Computed values

We ran DFT-HSE06 on a defect pair of aluminum replacing hafnium and aluminum replacing zirconium in ordered Hf$_{0.5}$Zr$_{0.5}$O$_2$ (No. 7) (polar orthorhombic phase, Hf and Zr in alternate (001) planes, charge -1, spin 1/2, about C1 symmetry, nucleus: Hf with 7 O at 2.00 to 2.42 Å, 2.42 Å from the atom with the most spin) (remark: this charge is never the stable one) and found that its Voronoi atomic spin population ρ is -0.008 electrons and its d-orbital spin population in the atom's PAW sphere is -0.007 electrons.
We ran r2SCAN on HSE06 geometries on a substitutional gold dopant in cubic diamond (C) (charge +2, spin 1/2, about C3v symmetry, nucleus: C with 4 C at 1.52 to 1.54 Å, 3.64 Å from the atom with the most spin, mean of 3 alike) and found that its Voronoi atomic spin population ρ is 0.011 electrons.
We ran r2SCAN on HSE06 geometries on silicon replacing phosphorus in 3C-GaP (charge 0, spin 1/2, about Cs symmetry, nucleus: P with 4 Ga at 2.36 to 2.39 Å, 3.82 Å from the atom with the most spin, mean of 2 alike) (remark: probably depends on the cell's size; sensitive to the k-mesh) and found that its Voronoi atomic spin population ρ is 0.047 electrons.
When Al on Si's site next to S on O's site in α-quartz SiO2 (P3221) (charge +2, spin 1/2, about C1 symmetry, nucleus: Al with 4 O at 1.66 to 1.92 Å and 1 Si at 2.62 Å, part of the defect, 3.57 Å from the atom with the most spin) is calculated with DD-PBE0 on HSE06 geometries, the Voronoi atomic spin population ρ is 0.000 electrons.
We ran r2SCAN on HSE06 geometries on a defect pair of silicon replacing boron and a boron-site vacancy in BN (No. 216) (charge 0, spin 1, about Cs symmetry, nucleus: B with 4 N at 1.51 to 1.58 Å, 4.1 Å from the atom with the most spin, mean of 2 alike) and found that its Voronoi atomic spin population ρ is -0.003 electrons.
We ran r2SCAN on HSE06 geometries on chromium replacing titanium in anatase (TiO$_2$) (charge 0, spin 1, about C2v symmetry, nucleus: Ti with 6 O at 1.94 to 1.98 Å, 3.75 Å from the atom with the most spin, mean of 2 alike) and found that its Voronoi atomic spin population ρ is 0.006 electrons.
We ran DFT-HSE06 on Si on Zr's site next to Si on Zr's site in monoclinic ZrO2 (P21/c) (charge -1, spin 1/2, about C1 symmetry, nucleus: Zr with 7 O at 2.08 to 2.46 Å, with the most spin) (remark: this charge is never the stable one) and found that its Voronoi atomic spin population ρ is 0.344 electrons, its atomic s spin population ρ$_s$ (PAW sphere) is 0.025 electrons, its d-orbital spin population in the atom's PAW sphere is 0.249 electrons and its f component of the site's PAW-sphere spin magnetisation is 0.001 electrons.
When a defect pair of arsenic replacing silicon and titanium replacing silicon in 4H-SiC (No. 186) (4H polytype, charge 0, spin 1/2, on the hexagonal site of Si and the quasi-cubic site of Si, about Cs symmetry, nucleus: Si with 4 C at 1.85 to 1.91 Å, 2.96 Å from the atom with the most spin, mean of 2 alike) is calculated with DFT-HSE06, the Voronoi atomic spin population ρ is 0.006 electrons, the atomic s spin population ρ$_s$ (PAW sphere) is 0.001 electrons, the net p-electron spin within the atom's projector augmented-wave sphere is 0.001 electrons and the d-orbital spin population in the atom's PAW sphere is 0.001 electrons.
We ran PBEsol on HSE06 geometries on Ga on Si's site next to Te on Si's site in diamond cubic Si (Fd-3m) (charge 0, spin 1/2, about C3v symmetry, nucleus: Si with 4 Si at 2.36 Å, 4.48 Å from the atom with the most spin, mean of 3 alike, the lower in isotropic coupling's size of 2 such) (remark: the cell is far too small for this state; sensitive to the k-mesh) and found that its Voronoi atomic spin population ρ is 0.002 electrons.
When a defect pair of calcium replacing aluminum and titanium replacing aluminum in wurtzite AlN (No. 186) (charge -1, spin 1/2, about Cs symmetry, nucleus: Ti with 4 N at 1.90 to 2.05 Å, part of the defect and with the most spin) is calculated with PBEsol on HSE06 geometries, the Voronoi atomic spin population ρ is 0.785 electrons.
We ran PBEsol on HSE06 geometries on Bi on Ge's site next to a vacancy of Ge in diamond-cubic Ge (Fd-3m) (at the measured lattice, charge -2, spin 1/2, about Cs symmetry, nucleus: Ge with 4 Ge at 2.45 to 2.48 Å, 4.26 Å from the atom with the most spin, mean of 2 alike) (remark: probably depends on the cell's size; sensitive to the k-mesh) and found that its Voronoi atomic spin population ρ is 0.026 electrons.
When a defect pair of tungsten replacing hafnium and yttrium replacing hafnium in monoclinic HfO$_2$ (No. 14) (charge -1, spin 1, about C1 symmetry, nucleus: Hf with 7 O at 2.00 to 2.29 Å, 3.4 Å from the atom with the most spin) is calculated with DD-PBE0 on HSE06 geometries, the Voronoi atomic spin population ρ is 0.012 electrons.
When the vanadium interstitial in zinc-blende Si$_{0.5}$Ge$_{0.5}$ (an ordered alloy, charge +1, spin 2, about Td symmetry, nucleus: Ge with 4 Si at 2.40 Å, 6.21 Å from the atom with the most spin, mean of 24 alike) is calculated with r2SCAN on HSE06 geometries (remark: the ground state is unsure; a mean over unlike nuclei or directions), the Voronoi atomic spin population ρ is 0.005 electrons.
When a defect pair of yttrium replacing lanthanum and yttrium replacing lanthanum in hexagonal La$_2$O$_3$ (charge +1, spin 1/2, about Cs symmetry, nucleus: La with 7 O at 2.36 to 2.69 Å, 2.64 Å from the atom with the most spin) is calculated with PBEsol on HSE06 geometries, the Voronoi atomic spin population ρ is -0.005 electrons.
We ran r2SCAN on HSE06 geometries on tin replacing yttrium in cubic Y$_2$O$_3$ (No. 206) (charge 0, spin 1/2, on the Y site with 6 O at a mean 2.28 Å, about S6 symmetry, nucleus: Y with 6 O at 2.28 to 2.29 Å, 5.3 Å from the atom with the most spin, mean of 6 alike) (remark: this charge is never the stable one) and found that its Voronoi atomic spin population ρ is 0.001 electrons.
We ran r2SCAN on HSE06 geometries on an indium-on-phosphorus antisite defect in zinc-blende InP (charge +3, spin 1/2, about Cs symmetry, nucleus: P with 4 In at 2.49 to 2.57 Å, 4.51 Å from the atom with the most spin, mean of 2 alike) (remark: this charge is never the stable one) and found that its Voronoi atomic spin population ρ is 0.050 electrons.
When a defect pair of fluorine replacing oxygen and phosphorus replacing silicon in sinoite (Si$_2$N$_2$O) (charge +1, spin 1/2, about C1 symmetry, nucleus: F with 1 Si at 1.60 Å, part of the defect, 2.86 Å from the atom with the most spin) is calculated with PBEsol on HSE06 geometries, the Voronoi atomic spin population ρ is 0.002 electrons.
We ran r2SCAN on HSE06 geometries on a defect pair of molybdenum replacing indium and an oxygen self-interstitial in bixbyite In$_2$O$_3$ (No. 206) (charge 0, spin 1/2, on the In site with 6 O at a mean 2.19 Å, about C1 symmetry, nucleus: Mo with 7 O at 1.80 to 2.38 Å, part of the defect and with the most spin) and found that its Voronoi atomic spin population ρ is 0.807 electrons.
When a defect pair of boron replacing gallium and the hydrogen interstitial in cubic GaAs (charge 0, spin 1/2, about C3v symmetry, nucleus: Ga with 4 As at 2.44 to 2.46 Å, 5.95 Å from the atom with the most spin, mean of 3 alike) is calculated with DD-PBE0 on HSE06 geometries, the Voronoi atomic spin population ρ is 0.014 electrons.
We ran DD-PBE0 on HSE06 geometries on a defect pair of yttrium replacing hafnium and an oxygen-site vacancy in HfSiO$_4$ (No. 141) (charge 0, spin 1/2, about Cs symmetry, nucleus: Y with 7 O at 2.17 to 2.36 Å, part of the defect, 3.66 Å from the atom with the most spin) (remark: this charge is never the stable one) and found that its Voronoi atomic spin population ρ is 0.065 electrons.
When F on O's site next to Zn on Ga's site in beta-Ga2O3 (C2/m) (charge +1, spin 1/2, on the Ga site with 4 O at a mean 1.84 Å and the O site with 3 Ga at a mean 1.91 Å, about C1 symmetry, nucleus: Zn with 3 O at 1.86 to 1.96 Å and 1 F at 2.02 Å, part of the defect, 1.96 Å from the atom with the most spin) is calculated with r2SCAN on HSE06 geometries, the Voronoi atomic spin population ρ is 0.007 electrons.
When palladium replacing silicon in β-Si$_3$N$_4$ (charge -3, spin 1/2, about C1 symmetry, nucleus: Si with 4 N at 1.65 to 1.77 Å, 3.22 Å from the atom with the most spin) is calculated with PBEsol on HSE06 geometries, the Voronoi atomic spin population ρ is 0.008 electrons.
When a defect pair of fluorine replacing oxygen and titanium replacing magnesium in MgO (No. 225) (charge +1, spin 1, about C4v symmetry, nucleus: F with 5 Mg at 2.10 to 2.22 Å and 1 Ti at 2.24 Å, part of the defect, 2.24 Å from the atom with the most spin) is calculated with r2SCAN on HSE06 geometries, the Voronoi atomic spin population ρ is 0.056 electrons.
We ran r2SCAN on HSE06 geometries on rhenium replacing aluminum in α-Al$_2$O$_3$ (charge +1, spin 3/2, about C3 symmetry, nucleus: O with 3 Al at 1.86 to 2.01 Å and 1 Re at 1.98 Å, 1.98 Å from the atom with the most spin, mean of 3 alike) and found that its Voronoi atomic spin population ρ is 0.137 electrons.